Calculated properties

r²SCAN+rVV10 run on monoclinic titanium tritelluride (space group P2₁/m), (103̄)-oriented surface (remark: perhaps lowered by a distortion) finished: surface energy = 0.26 J/m²
r²SCAN+U run on Ti4O5 (space group I4/m) finished: calculated least direct gap = 1.03 eV
optB86b-vdW run on In3Te4 (space group R-3m) finished: density = 6.56 g/cm³, energy above competing phases = -7 meV/atom, states at Fermi level = 0.22 per eV per atom
r²SCAN+rVV10 run on monoclinic Se₅S (space group P2/c), temperature: 300 finished: lattice thermal conductivity along c at 300 K by the Boltzmann equation in r2SCAN = 0.40 W/(m K)
phonons at Γ and the response to a field (r²SCAN+rVV10) run on rhombohedral ordered GeSe₀.₇₅S₀.₂₅ (space group R3m), temperature: 600, bands: hse06, carriers: holes, doping: 19 finished: static permittivity, as AMSET was given it = 25.3, polar phonon's effective energy = 30 meV
r²SCAN+rVV10 run on Ga4As4H4ICl3 (space group Pm) finished: volume = 22.3 Å³ per atom
r²SCAN+rVV10 run on orthorhombic phosphorus trifluoride (space group Pnma), (110)-oriented surface finished: surface energy = 0.08 J/m²
r2SCAN run on tetragonal CuBS₂ (space group I4̄2d), temperature: 300 finished: lattice thermal conductivity in its best direction at 300 K by the Boltzmann equation in r2SCAN = 12.95 W/(m K), mean lattice thermal conductivity with one isotope of each element at 300 K by the Boltzmann equation in r2SCAN = 11.87 W/(m K), share of the heat-carrying phonons' scattering that is by four-phonon collisions at 300 K by the Boltzmann equation in r2SCAN = 7.2 %, free path beyond which half of the heat is carried at 300 K by the Boltzmann equation in r2SCAN = 224.3 nm, lattice thermal conductivity along a at 300 K by the Boltzmann equation in r2SCAN = 11.08 W/(m K), lattice thermal conductivity along b at 300 K by the Boltzmann equation in r2SCAN = 11.08 W/(m K)